[PBEsol] rhombohedral Mg(0001) [R-3m], 20.8 Å thick: mean distance to the nearest neighbour = 3.160 Å, distance between the film's outermost nuclei = 18.10 Å, shortest distance between two atoms = 3.149 Å